Simulation summary

Bi migrating at the Si(001)–SiO$_{2}$ boundary (path Si⁰→Si³⁺→O, model A, entry #1, r(Si–Si) = 2.39 Å, θ(Si–O–Si) = 118°) by PET-MAD (a learned potential) => energy difference for the hop (final minus initial) 0.240 eV, E$_{m}$ 0.339 eV
tin replacing silicon at site 1 (surrounded by 3 Ge and 1 Si) in atomic layer 1 of sample 15 of an amorphous Ti$_{0.50}$(Si,Ge)0.50 contact on Si$_{0.5}$Ge$_{0.5}$ by PET-MAD (a learned potential, unrelaxed) => segregation energy relative to the bulk -0.419 eV
O-covered Ag(111) under a strain of +5% by the mean of r2SCAN and BEEF-vdW => O adatom adsorption energy (1/4 ML) -0.636 eV, work function change at 1/4 ML 1.1 eV, energy to exchange the top two layers with adsorbed oxygen 0.00 eV per atom
one P atom moving from O to O past Sn (in place of Si⁴⁺) at the interface between (001) silicon and SiO$_{2}$ (model A, Si-O-Si angles of 148° and 148° around site 28) by PET-MAD (a learned potential) => energy difference for the hop (final minus initial) 0.249 eV, E$_{m}$ 0.456 eV